First-principles data

Zr3Pt (space group Pm-3n)
functional: DFT-r2SCAN
formation energy per atom: -0.61 eV atom⁻¹

Ca2Ir2ZnSi (space group P4mm)
functional: revTPSS
formation energy per atom: -0.56 eV atom⁻¹

Ti2Mo2S5Se3 (space group P3m1)
functional: DFT-r2SCAN
remark: doubtful: it includes the strain energy of another functional's geometry
formation energy per atom: -1.07 eV atom⁻¹

ScCu2Ga (space group P4/mmm)
functional: DFT-r2SCAN
formation energy per atom: -0.20 eV atom⁻¹

BaAgSi (space group P63/mmc)
functional: AM05
formation energy per atom: -0.29 eV atom⁻¹

Ge3Sn (space group C2/m)
functional: optB86b-vdW
remark: doubtful: it includes the strain energy of another functional's geometry
formation energy per atom: 0.03 eV atom⁻¹

BaMg4O5 (space group C2/m)
functional: DFT-PBEsol
formation energy per atom: -2.61 eV atom⁻¹

HfTiGe2 (space group R-3m)
functional: DFT-HSE06
formation energy per atom: -0.60 eV atom⁻¹